| Crystal | System | Functional | Remark | Result |
|---|---|---|---|---|
| amorphous GaZnO_x (Ga/Zn = 5/1) | O atom (bonded to 2 Ga and 1 Zn; 3.78 Å from the defect) at interstitial H (charge -1; as a hydroxyl; nearest metals Ga at 2.5 Å, Ga at 2.5 Å, Ga at 2.5 Å, Zn at 2.6 Å and Ga at 3.2 Å) | HSE06 on r2SCAN geometries | such values missed their lab check; a learned potential made the glass; metals trap two of the electrons; the sign means little, as η is near 1 | ¹⁷O C_Q -4.57 MHz |
| amorphous InGaO_x (In/Ga = 2/1) | O atom (bonded to 2 In and 1 Ga; 3.10 Å from the defect) at an O vacancy (charge 0; the missing O was bonded to 1 In and 2 Ga; nearest metals In at 1.5 Å, Ga at 1.9 Å, In at 3.2 Å, Ga at 3.2 Å and Ga at 3.4 Å) | r2SCAN | such values missed their lab check; a learned potential made the glass; includes a lasting rearrangement of the glass | ¹⁷O C_Q 4.13 MHz; EFG tensor asymmetry 0.67 |
| amorphous oxide with a metal composition of In:Ga:Zn = 3:1:1 | O atom (bonded to 2 In and 2 Zn; 3.05 Å from the defect) at interstitial H (charge +1; as a hydroxyl; nearest metals In at 2.4 Å, Zn at 2.5 Å, Zn at 2.6 Å, In at 2.6 Å and In at 2.6 Å) | HSE06 on r2SCAN geometries | such values missed their lab check; a learned potential made the glass; the sign means little, as η is near 1 | ¹⁷O C_Q -2.50 MHz |
| amorphous InGaO_x (In/Ga = 3/1) | O atom (bonded to 3 In; 2.70 Å from the defect) at an O vacancy holding one H (charge -1; as H on metal; the missing O was bonded to 4 In; nearest metals In at 1.7 Å, In at 2.3 Å, In at 2.4 Å, In at 2.7 Å and In at 3.2 Å) | r2SCAN | such values missed their lab check; a learned potential made the glass; it may ionize in a larger cell; metals trap two of the electrons, and in HSE06 such forms are almost never as stable as charge +1 | ¹⁷O C_Q 4.58 MHz; EFG tensor asymmetry 0.09 |
| amorphous Ga-Zn oxide (Ga:Zn = 1:2) | O atom (bonded to 2 Ga and 2 Zn at 1.89 to 2.27 Å), defect-free, quenched sample 3 | HSE06 on r2SCAN geometries | such values missed their lab check; a learned potential made the glass | ¹⁷O C_Q -2.80 MHz |
| amorphous oxide with a metal composition of In:Ga:Zn = 1:4:1 | O atom (bonded to 3 Ga; 3.19 Å from the defect) at an O vacancy holding one H (charge +1; as H on metal; the missing O was bonded to 1 In, 1 Ga and 1 Zn; nearest metals Ga at 1.9 Å, In at 2.2 Å, Zn at 2.2 Å, Ga at 3.4 Å and Ga at 3.6 Å) | HSE06 on r2SCAN geometries | such values missed their lab check; a learned potential made the glass | ¹⁷O C_Q 6.22 MHz |
| amorphous GaZnO_x (Ga/Zn = 1/1) | O atom (bonded to 2 Ga and 1 Zn; 3.38 Å from the defect) at an O vacancy holding one H (charge -1; as H on metal; the missing O was bonded to 1 Ga and 2 Zn; nearest metals Zn at 1.5 Å, Zn at 2.1 Å, Ga at 2.7 Å, Ga at 2.9 Å and Ga at 3.4 Å) | HSE06 on r2SCAN geometries | such values missed their lab check; a learned potential made the glass; metals trap two of the electrons | ¹⁷O C_Q 5.24 MHz |
| amorphous oxide with a metal composition of In:Ga:Zn = 4:1:1 | O atom (bonded to 4 In at 2.12 to 2.29 Å), defect-free, quenched sample 5 | r2SCAN | such values missed their lab check; a learned potential made the glass | ¹⁷O C_Q -1.33 MHz; EFG tensor asymmetry 0.62 |
| amorphous GaZnO_x (Ga/Zn = 2/1) | O atom (bonded to 1 Ga and 2 Zn; 2.35 Å from the defect) at an O vacancy holding two H (charge 0; as two H on metals; the missing O was bonded to 2 Ga and 2 Zn; nearest metals Zn at 1.7 Å, Ga at 2.0 Å, Ga at 2.2 Å, Zn at 2.4 Å and Zn at 3.5 Å) | r2SCAN | such values missed their lab check; a learned potential made the glass | ¹⁷O C_Q 5.90 MHz; EFG tensor asymmetry 0.07 |
| amorphous oxide with a metal composition of In:Ga:Zn = 1:2:1 | O atom (bonded to 1 In and 2 Ga; 2.88 Å from the defect) at an O vacancy holding two H (charge 0; as two H on metals; the missing O was bonded to 2 Ga and 1 Zn; nearest metals Ga at 1.7 Å, Zn at 2.6 Å, Ga at 2.6 Å, Ga at 3.1 Å and Ga at 3.1 Å) | r2SCAN | such values missed their lab check; a learned potential made the glass; includes a lasting rearrangement of the glass | ¹⁷O C_Q 5.20 MHz; EFG tensor asymmetry 0.56 |
| amorphous oxide with a metal composition of In:Ga:Zn = 5:1:6 | O atom (bonded to 4 In; to 3 In and 1 Zn without the defect; 2.38 Å from the defect) at an O vacancy holding one H (charge -1; as H on metal; the missing O was bonded to 3 In and 1 Zn; nearest metals Zn at 1.7 Å, In at 1.9 Å, In at 2.7 Å, Zn at 3.1 Å and In at 3.2 Å) | LAK on r2SCAN geometries | such values missed their lab check; a learned potential made the glass; metals trap two of the electrons, and in HSE06 such forms are almost never as stable as charge +1 | ¹⁷O C_Q 3.43 MHz |
| amorphous InGaO_x (In/Ga = 1/2) | O atom (bonded to 1 In and 2 Ga at 1.85 to 2.13 Å), defect-free, quenched sample 5 | r2SCAN | such values missed their lab check; a learned potential made the glass | ¹⁷O C_Q -5.10 MHz; EFG tensor asymmetry 0.89 |
| a-Ga₂O₃ | O atom (bonded to 3 Ga; 3.88 Å from the defect) at interstitial H (charge -1; as a hydroxyl; nearest metals Ga at 2.5 Å, Ga at 2.6 Å, Ga at 2.9 Å, Ga at 3.2 Å and Ga at 3.2 Å) | HSE06 on r2SCAN geometries | such values missed their lab check; a learned potential made the glass; it may ionize in a larger cell; metals trap two of the electrons | ¹⁷O C_Q 3.95 MHz |
| amorphous InZnO_x (In/Zn = 2/1) | O atom (bonded to 2 In and 1 Zn; to 3 In and 1 Zn without the defect; 2.99 Å from the defect) at interstitial H (charge +1; as a hydroxyl; nearest metals Zn at 2.4 Å, In at 2.6 Å, Zn at 2.8 Å, In at 2.9 Å and In at 2.9 Å) | r2SCAN | such values missed their lab check; a learned potential made the glass | ¹⁷O C_Q 3.46 MHz; EFG tensor asymmetry 0.43 |
| amorphous InGaO_x (In/Ga = 1/1) | O atom (bonded to 2 In and 2 Ga; 2.85 Å from the defect) at an O vacancy (charge 0; the missing O was bonded to 3 In and 1 Ga; nearest metals Ga at 1.5 Å, In at 2.0 Å, In at 2.4 Å, In at 2.5 Å and Ga at 3.5 Å) | r2SCAN | such values missed their lab check; a learned potential made the glass | ¹⁷O C_Q -3.18 MHz; EFG tensor asymmetry 0.56 |
| amorphous oxide with a metal composition of In:Ga:Zn = 2:3:1 | O atom (bonded to 1 In and 2 Ga; 3.31 Å from the defect) at an O vacancy holding one H (charge +1; as H on metal; the missing O was bonded to 2 In, 1 Ga and 1 Zn; nearest metals Ga at 2.1 Å, In at 2.2 Å, Zn at 2.3 Å, In at 2.9 Å and Ga at 3.5 Å) | r2SCAN | such values missed their lab check; a learned potential made the glass | ¹⁷O C_Q 6.14 MHz; EFG tensor asymmetry 0.32 |
| amorphous InZnO_x (In/Zn = 5/1) | O atom (bonded to 4 In; 3.10 Å from the defect) at an O vacancy holding one H (charge +1; as H on metal; the missing O was bonded to 3 In; nearest metals In at 2.0 Å, In at 2.0 Å, In at 2.2 Å, Zn at 3.3 Å and In at 3.6 Å) | HSE06 on r2SCAN geometries | such values missed their lab check; a learned potential made the glass | ¹⁷O C_Q -2.08 MHz |
| amorphous InGaO_x (In/Ga = 1/5) | O atom (bonded to 3 Ga; 2.77 Å from the defect) at interstitial H (charge +1; as a hydroxyl; nearest metals Ga at 2.3 Å, Ga at 2.5 Å, Ga at 2.5 Å, Ga at 2.7 Å and Ga at 3.2 Å) | HSE06 on r2SCAN geometries | such values missed their lab check; a learned potential made the glass | ¹⁷O C_Q 5.44 MHz |
| a-In₂O₃ | O atom (bonded to 4 In; 3.85 Å from the defect) at an O vacancy (charge +2; the missing O was bonded to 3 In; nearest metals In at 2.3 Å, In at 2.4 Å, In at 3.3 Å, In at 3.4 Å and In at 4.0 Å) | LAK on r2SCAN geometries | such values missed their lab check; a learned potential made the glass; includes a lasting rearrangement of the glass | ¹⁷O C_Q -2.24 MHz |
| amorphous oxide with a metal composition of In:Ga:Zn = 5:1:3 | O atom (bonded to 2 In and 2 Zn; 3.82 Å from the defect) at an O vacancy holding one H (charge -1; as H on metal; the missing O was bonded to 2 In and 2 Zn; nearest metals In at 1.7 Å, In at 2.0 Å, Zn at 2.3 Å, Zn at 2.9 Å and Ga at 3.6 Å) | r2SCAN | such values missed their lab check; a learned potential made the glass; it may ionize in a larger cell; metals trap two of the electrons, and in HSE06 such forms are almost never as stable as charge +1 | ¹⁷O C_Q -1.99 MHz; EFG tensor asymmetry 0.69 |
| amorphous InZnO_x (In/Zn = 1/5) | O atom (bonded to 2 In and 2 Zn at 1.93 to 2.30 Å), defect-free, quenched sample 6 | r2SCAN | such values missed their lab check; a learned potential made the glass | ¹⁷O C_Q -2.49 MHz; EFG tensor asymmetry 0.85 |
| amorphous InZnO_x (In/Zn = 1/2) | O atom (bonded to 1 In and 3 Zn; 2.65 Å from the defect) at an O vacancy holding one H (charge +1; as H on metal; the missing O was bonded to 1 In and 3 Zn; nearest metals Zn at 1.7 Å, Zn at 2.0 Å, Zn at 2.3 Å, In at 2.8 Å and In at 3.1 Å) | r2SCAN | such values missed their lab check; a learned potential made the glass; includes a lasting rearrangement of the glass | ¹⁷O C_Q 3.39 MHz; EFG tensor asymmetry 0.59 |
| amorphous oxide with a metal composition of In:Ga:Zn = 1:3:6 | O atom (bonded to 1 In, 1 Ga and 1 Zn; 3.53 Å from the defect) at an O vacancy holding one H (charge +1; as H on metal; the missing O was bonded to 3 In and 1 Zn; nearest metals In at 2.2 Å, In at 2.5 Å, Zn at 2.5 Å, In at 2.5 Å and In at 3.0 Å) | LAK on r2SCAN geometries | such values missed their lab check; a learned potential made the glass | ¹⁷O C_Q 4.57 MHz |
| amorphous oxide with a metal composition of In:Ga:Zn = 2:1:3 | O atom (bonded to 1 In, 1 Ga and 2 Zn at 1.86 to 2.25 Å), defect-free, quenched sample 6 | r2SCAN | such values missed their lab check; a learned potential made the glass | ¹⁷O C_Q -2.52 MHz; EFG tensor asymmetry 0.69 |
| a-InGaZnO₄ model prepared by cooling at 3 K/ps | O atom (bonded to 1 In, 1 Ga and 1 Zn; 3.04 Å from the defect) at an O vacancy holding two H (charge 0; as two H on metals; the missing O was bonded to 2 In and 2 Zn; nearest metals In at 2.0 Å, Zn at 2.0 Å, Zn at 2.2 Å, In at 2.7 Å and Ga at 3.3 Å) | r2SCAN | such values missed their lab check; a learned potential made the glass | ¹⁷O C_Q 4.73 MHz; EFG tensor asymmetry 0.09 |
| amorphous GaZnO_x (Ga/Zn = 1/5) | O atom (bonded to 1 Ga and 3 Zn; 3.02 Å from the defect) at interstitial H (charge +1; as a hydroxyl; nearest metals Zn at 2.4 Å, Zn at 2.5 Å, Zn at 2.5 Å, Zn at 2.6 Å and Zn at 2.8 Å) | LAK on r2SCAN geometries | such values missed their lab check; a learned potential made the glass; includes a lasting rearrangement of the glass; the sign means little, as η is near 1 | ¹⁷O C_Q -2.48 MHz |
| amorphous In-Ga-Zn oxide (In:Ga:Zn = 1:1:4) | O atom (bonded to 4 Zn; 3.89 Å from the defect) at an O vacancy (charge +2; the missing O was bonded to 1 Ga and 2 Zn; nearest metals Zn at 2.1 Å, Zn at 2.3 Å, Ga at 2.9 Å, Zn at 3.1 Å and Zn at 3.2 Å) | LAK on r2SCAN geometries | such values missed their lab check; a learned potential made the glass; the sign means little, as η is near 1 | ¹⁷O C_Q 2.14 MHz |
| amorphous InZnO_x (In/Zn = 1/1) | O atom (bonded to 2 In and 2 Zn; 3.41 Å from the defect) at an O vacancy holding one H (charge -1; as H on metal; the missing O was bonded to 1 In and 2 Zn; nearest metals Zn at 1.7 Å, Zn at 1.9 Å, In at 2.1 Å, Zn at 3.3 Å and Zn at 3.5 Å) | LAK on r2SCAN geometries | such values missed their lab check; a learned potential made the glass; it may ionize in a larger cell; metals trap two of the electrons, and in HSE06 such forms are almost never as stable as charge +1 | ¹⁷O C_Q -0.99 MHz |
| amorphous oxide with a metal composition of In:Ga:Zn = 2:1:2 | O atom (bonded to 3 In and 1 Ga; 3.33 Å from the defect) at an O vacancy with one H 2.1 Å away (charge -1; as H on metal; the missing O was bonded to 3 In and 1 Zn; the metals nearest to the vacant site are Zn at 1.7 Å, In at 1.7 Å, In at 2.1 Å, In at 2.6 Å and Zn at 3.6 Å) | r2SCAN | such values missed their lab check; a learned potential made the glass; it may ionize in a larger cell; metals trap two of the electrons, and in HSE06 such forms are almost never as stable as charge +1 | ¹⁷O C_Q -4.62 MHz; EFG tensor asymmetry 0.60 |